| Compound | Symmetry | System | Method | Remark | Result |
|---|---|---|---|---|---|
| bare Cu2O(111) | - | surface O atom (bonded to 3 Cu, and to Hf of the adsorbate; 0.1 Å above the adsorbate-free surface's top heavy atom) beside intact adsorbed HfCp(NMe2)3, coverage 0.81 per nm² | r2SCAN on r2SCAN+rVV10 geometries | another termination may be more stable; the surface is metastable, as it has a lower form; partly dissociated, with a bond stretched by over 18% | ground-state Bader charge of O -1.17 e; Bader charge on O in the core-hole state, including the charge of the hole -0.77 e |
| wurtzite zinc oxide | - | Sr-for-Zn substitution (SrZn), neutral, 1e20 defects/cm³ | HSE06 (partly with r2SCAN force constants) + T-matrix and Boltzmann transport | the same calculation in r2SCAN missed its lab check; the longest shear waves are probably too slow | average defect scattering rate of 0.5 THz phonons from mass contrast alone 0.0013 ns⁻¹; average defect scattering rate of 1 THz phonons from mass contrast alone 0.020 ns⁻¹ |
| Hf0.5Zr0.5O2:(Sr,Ta) in the polar Pca2₁ phase, on 6.25% and 12.5% of cation sites respectively | - | stress-free, one quasi-random Hf13Zr13Ta4Sr2O64 cell, uniform polarization reversal with oxygen crossing the cation planes, through Pbcm | DFT (r2SCAN) | not checked against measurements | energy barrier for polarization reversal 155.6 meV per formula unit; ΔE between final and initial polarization states, E_final − E_initial, with dopants kept on their original sites 0.0 meV per formula unit; spontaneous polarization Ps (half the switched charge along c) 74.3 μC/cm2 |
| x = 1.5 composition of a-SiOₓ modeled by Si44O66 | - | one HF molecule, at one cell's lowest site, centred 2.63 Å from the nearest atom of the undisturbed glass, closest contact H to O 1.70 Å, at rest | r2SCAN+rVV10 | the glass is a bond-switching model | QTAIM charge of the molecule -0.04 e; intramolecular bond distance 0.952 angstrom; maximum atomic displacement of the glass 0.06 angstrom; energy cost of deforming the glass 0.05 eV |
| o-hafnium oxide | Pca2_1 | Ta–Mg complex (TaHf–MgHf), charge -2, spin 1/2, about C1 symmetry | hybrid DFT (HSE06) | the electron may be partly the host's own | combined contribution of all hafnium atoms to the net spin magnetisation 0.06 electrons; combined contribution of all magnesium atoms to the net spin magnetisation 0.00 electrons; combined contribution of all oxygen atoms to the net spin magnetisation 0.23 electrons; combined contribution of all tantalum atoms to the net spin magnetisation 0.71 electrons |
| an As dangling bond (backed by two Ga) with Se in place of the As near the interface of Al2O3 on As-terminated GaAs(001) | - | 0.7 Å into the GaAs from interface 1, the upper As-terminated (001) face of GaAs against Al2O3 | hybrid DFT (HSE06) | one site in one model; shallow levels aren't counted | q (E_VBM ≤ EF ≤ E_CBM, GaAs) 0.00 e |
| Ir(CH2CHCH2)3* dissociation into Ir(CH2CHCH2)2* and CH2CHCH2* on Ir(111) with 3.7 preadsorbed CH3C per nm² | - | 1.61 nm² cell | RPBE//rev-vdW-DF2 | - | reverse Ea relative to isolated adsorbed products 3.05 eV; ETS relative to the gas-phase reactant 2.36 eV |
| TiAlN2 | I4_1/amd | Ir-for-Ti substitution (IrTi), an ordered alloy | DFT (r2SCAN) | - | net Bader charge of iridium 1.04 e; magnetic moment on the Ir atom 0 μ_B; relaxation volume 1.4 Å³; shortest Ir-N interatomic distance 2.10 angstrom |
| Al8SbAs7 | F-43m | interstitial Si, an ordered alloy | DFT (r2SCAN) | - | QTAIM charge of the Si atom with the defect in the +2 charge state 0.04 e; QTAIM charge of the Si atom with the defect in the +1 charge state -0.38 e; QTAIM charge of the Si atom with the defect in the 0 charge state 0.00 e |
| reaction ZrCl4(NH3)(g) + e⁻ → ZrCl4⁺(g) + NH3(g) + 2e⁻ | - | - | CCSD(T)//ωB97X-D3(BJ) | not checked against measurements | thermodynamic threshold (T = 0 K) 12.34 eV |
| hydrogen interstitial defect in a-Ga-Zn-O, Ga/Zn = 1/1 | - | mean over sites | HSE06 + transition-state theory with r2SCAN prefactors | a learned potential made the glass; not checked against measurements; in r2SCAN it would probably ionise first at some sites; a larger cell would probably lower r2SCAN's barrier at some sites | log10 rate constant (s⁻¹) at 250 °C for transfer of H from metal to oxygen forming OH, lowest-barrier path, charge state -1 0.7 |
| the reaction cyclo[CCH2CH2CHCHCH2CHCH]* → cyclo[CCH2CH2CHCCH2CHCH]* + H* on Rh(100) | - | - | rev-vdW-DF2 | this method missed its lab check | ETS − EIS, with the adsorbed reactant as initial state 0.29 eV |
| zinc-blende-type GaN alloyed with Zn and Ge at cation fractions of 8.33% and 8.33%, respectively | - | stress-free, one quasi-random Ga40Zn4Ge4N48 cell | DFT (LDA) | not checked against measurements | lattice parameter a 4.458 angstrom |
| Se_S–V_S complex with both defects in the same S plane of free-standing monolayer 2H-MoS2 | - | - | r2SCAN+rVV10 | not checked against measurements | ΔHf for q = 0 with solid Se and α-S as reservoirs 3.32 eV |
| a-GaZnO (Ga:Zn = 2:1) | - | Ga atom (bonded to 5 O; 3.65 Å from the defect) at an O vacancy holding one H (charge +1; as H on metal; the missing O was bonded to 3 Ga; nearest metals Ga at 1.8 Å, Ga at 1.9 Å, Ga at 2.8 Å, Ga at 3.5 Å and Ga at 3.7 Å) | DFT (r2SCAN) | such values missed their lab check; a learned potential made the glass; includes a lasting rearrangement of the glass; the sign means little, as η is near 1 | nuclear quadrupole coupling constant C_Q of ⁷¹Ga -16.7 MHz; electric-field-gradient (EFG) asymmetry η 0.96 |
| NH2/OH/NH-terminated a-Si2N2O (1.7, 3.4 and 3.4 groups/nm², respectively) | - | etch step (*NH)(*O)SiF2 + HF(g) + HF(g) → (*NH)SiF3 + *OH + HF(g) (HF breaking the Si-O back bond, with a second HF as the proton's relay; once the site has reacted with 1 HF), at the Si that starts bonded to F at 1.58, F at 1.60, O at 1.62 and N at 1.68 Å, whose 1.62 Å bond breaks, 1.18 nm² cell | rev-vdW-DF2//r2SCAN+rVV10 | r2SCAN+rVV10 missed its lab check on barriers; a higher saddle may lie on the way; its edge-sharing tetrahedra may be unusually reactive; one patch of a glass that a learned potential made; one site of one small amorphous model; the saddle covers only a later part of the step; the saddle covers only part of the step; the surface is metastable, as it has a lower form | Ea,rev (from adsorbed products) 1.21 eV |
| silicon (100) surface (2×1) whose dimers each carry one hydrogen atom and one OH group, with all the groups on the same side of the row | - | Cl atom (in Cl2Si; bonded to Si; one of 2 alike) of reacted SiCl2 (turned into Cl2HOSi (with OH from the slab, on Si)), coverage 0.85 per nm² | HSE06 ΔSCF on r2SCAN+rVV10 geometries | its lab check passed, but had no case like this; the surface is metastable, as it has a lower form; other products may be lower | Cl 2p3/2 core ionization energy (relative to the vacuum level of the surface with no adsorbate, calibrated using one experimental peak) 204.17 eV |
| magnesium oxide (MgO) | Fm-3m | Fe-for-Mg substitution (FeMg), charge +2, spin 2, about D4h symmetry, nucleus: Mg with 6 O at 2.06 to 2.14 Å, 3.01 Å from the atom with the most spin, mean of 4 alike | DD-PBE0 on HSE06 geometries | the isotropic part lacks core polarization | isotropic hyperfine constant a(²⁵Mg) -0.36 MHz; anisotropic ²⁵Mg hyperfine coupling constant b (A∥ = a + 2b) -0.19 MHz |
| F on O's site in amorphous In-Ga-Zn oxide (In:Ga:Zn = 1:1:2) | - | at an O site originally bonded to Zn at 1.94 Å, Zn at 2.00 Å, In at 2.12 Å, Ga at 2.14 Å | HSE06 (relaxed in HSE06) | a learned potential made the glass; not checked against measurements; one site in one model; includes a lasting rearrangement of the glass | Fermi level, counted upwards from the conduction band minimum, at which the ion takes two electrons and parts into a neutral O vacancy and a distant ion (charge +1) 0.24 eV |
| the reaction Ru(dmbd)(CO)3* → Ru(CH3C(CH2)C(CH2)CH2)(CO)3* + H* on Al-terminated RuAl(100) precovered with 1.9 CH3CH(CH2)CH3 per nm² | - | 1.61 nm² cell, dmbd: 2,3-dimethylbutadiene | rev-vdW-DF2 | this method missed its lab check on clean surfaces' barriers; DFT didn't follow the whole path | ETS − EIS, with the adsorbed reactant as initial state 1.27 eV |
| amorphous phase of Hf2Si2O5N2 | - | reaction Hf-O + H2 → Hf-H + H-O of one molecule with one Hf-O bond, at one 2.33 Å bond picked as typical, with the attacked Hf bonded to 5 O and 2 N, and the leaving O to 1 Si and 2 Hf at angles of 87° and 108° to the bond | rev-vdW-DF2 on r2SCAN+rVV10 geometries | the same calculation in r2SCAN+rVV10 missed its lab check on reaction energies; a learned potential made the glass; other bonds change too; the search is unsure in glasses with a metal; the attacked bond doesn't fully break | energy change on reaction, starting from the free gas and the gas-free glass (negative when favoured) 1.18 eV |
| amorphous Ga-Zn oxide (Ga:Zn = 1:5) | - | Zn atom (bonded to 4 O; 3.46 Å from the defect) at an O vacancy (charge +2; the missing O was bonded to 1 Ga and 3 Zn; nearest metals Zn at 1.8 Å, Zn at 2.1 Å, Zn at 2.3 Å, Ga at 2.5 Å and Zn at 3.2 Å) | HSE06 on r2SCAN geometries | such values missed their lab check; a learned potential made the glass | zinc-67 quadrupolar coupling C_Q 23.2 MHz |
| γ-InSe (R3m) with Cl on 6.25% of the Se sites (1.1×10²¹ cm⁻³) | - | bulk layered crystal, periodic array of neutral dopants, site beside 3 In (in its layer's upper half, along z), at the undoped r2SCAN+rVV10 lattice, no spin-orbit coupling | r2SCAN on r2SCAN+rVV10 geometries | not checked against measurements | host-core-aligned shift of the valence band maximum (VBM) with doping -0.130 eV; spectral weight retained by the valence band edge 94 %; atom-projected weight of Cl at the valence band edge EV 2.9 %; EC(doped) − EC(undoped) with the host cores aligned -0.249 eV; remaining spectral weight at the bottom of the conduction band 68 %; Cl character of the CBM 8.0 % |
| 2H-MoSe2 (P63/mmc) with a substitutional Hf_Mo density of 6.7×10²⁰ cm⁻³ (4.17% of the Mo sublattice) | - | bulk layered crystal, periodic array of neutral dopants, at the undoped r2SCAN+rVV10 lattice, no spin-orbit coupling | TASK on r2SCAN+rVV10 geometries | not checked against measurements; its carriers are neither clearly free nor bound | EC(doped) − EC(undoped) with the host cores aligned 0.038 eV; remaining spectral weight at the bottom of the conduction band 94 %; Hf character of the CBM 0.2 % |
| amorphous SiO2 with 4.1 OH per nm² | - | reaction O-H* + SiH3(NsBu2) → O-SiH3* + HNsBu2 (first ligand exchange; NsBu2 = di-sec-butylamido), 1.45 nm² cell | transition-state theory on HSE06-D3(BJ)//r2SCAN+rVV10 with a ωB97M-V cluster correction | r2SCAN+rVV10 missed its lab check on barriers; one patch of a glass that a learned potential made; the products lie above the transition state | lg k, k in s⁻¹, for barrier crossing from an intermediate at 100 °C 11.2; lg k, k in s⁻¹, for barrier crossing from an intermediate at 200 °C 11.6; lg k, k in s⁻¹, for barrier crossing from an intermediate at 300 °C 11.8; lg k, k in s⁻¹, for barrier crossing from an intermediate at 400 °C 12.0 |
| zircon-type hafnium silicate | - | N–B complex (NO–BSi), in its lowest form at each charge | DD-r2SCAN | the pair may not be bound; not checked against measurements | lowest of the three principal elastic dipole components, charge -2, Fermi level pinned to the VBM (positive = lattice dilation) -4.2 eV; median eigenvalue of Pij for q = -2 and EF = Ev (positive = lattice expansion) -3.0 eV; largest principal elastic dipole component, q = -2, Fermi level referenced to and set at the VBM (positive sign for lattice dilation) -1.8 eV |
| beta-silicon nitride | - | Si–Al complex (SiN–AlSi), on the N site with 3 Si neighbours at a mean 1.73 Å, net spin 1 μB at charge +3 and 0 μB at charge +2, in a metastable form at charge +2 | HISS | one charge is never the lowest (negative U); such values missed their lab check | energy released on relaxing charge state +3 from the equilibrium geometry of charge state +2 to its own 1.25 eV; electron–phonon coupling strength (Huang–Rhys factor) in charge state +3, from the geometry of charge state +2 21; effective phonon energy ħΩ in charge state +3, along the +3/+2 configuration coordinate 54 meV; energy released on relaxing charge state +2 from the equilibrium geometry of charge state +3 to its own 1.38 eV; electron–phonon coupling strength (Huang–Rhys factor) in charge state +2, from the geometry of charge state +3 26; effective phonon energy ħΩ in charge state +2, along the +3/+2 configuration coordinate 47 meV |
| gas-phase dissociative ionization e⁻ + Hf(SiH3)(NMe2)3 → Hf(NMe2)3⁺ + SiH3 + 2 e⁻ | - | - | B2GP-PLYP-D3(BJ)//ωB97X-D3(BJ) | not checked against measurements | thermodynamic threshold (T = 0 K) 8.35 eV |
| iridium monosilicide (IrSi) | Pnma | (010)-oriented surface, MnP-type structure, axes b < a < c, 16.3 Å slab, relaxed in the 1×1 cell, cut between atomic planes 1.63 Å apart, with Ir and Si outermost on both sides, for the Si atom 1.53 Å below the outermost atom | DFT (r2SCAN) | r2SCAN probably overstates the clean faces' magnetism | outward relaxation relative to the bulk-terminated position 0.00 angstrom; magnitude of the lateral shift from the unrelaxed bulk position 0.01 angstrom; q_Bader 1.58 e; shortest Si-Ir interatomic distance 2.321 angstrom |
| vapor-phase conversion of Ru(CH2CHCHCH2)(CO)2 into Ru(CH2CHCHCH2)(C2H5)I(CO)2 via CH3CH2I oxidative addition | - | - | r2SCAN-D4//ωB97X-D3(BJ) | the same calculation in ωB97M-V missed its lab check on transition metals' reaction enthalpies; the path may end in a higher isomer of the product | enthalpy change of the reaction at 298 K -84.2 kJ/mol |
| gaseous Ru(allyl)I(CO) | - | name: (allyl)(carbonyl)iodoruthenium | G0W0@ωB97X-D3(BJ)//ωB97X-D3(BJ) | not checked against measurements | binding energy of occupied level 19, counted from the highest, with levels of like energy grouped 26.2 eV; binding energy of occupied level 20, counted from the highest, with levels of like energy grouped 34.5 eV |
| BN | F-43m | C on B's site next to O on N's site, charge +1, spin 1/2, about C3v symmetry, nucleus: N with 1 C at 1.44 Å and 3 B at 1.58 to 1.60 Å, 1.44 Å from the atom with the most spin, mean of 3 alike | hybrid DFT (HSE06) | - | ¹⁴N Fermi contact hyperfine constant -5.30 MHz; ¹⁴N anisotropic hyperfine constant b (A∥ = a + 2b) 1.98 MHz; CQ(¹⁴N) 2.47 MHz; EFG asymmetry (Vxx − Vyy)/Vzz 0.16; Voronoi spin population of the atom 0.018 electrons; PAW-sphere s spin population of the atom -0.002 electrons |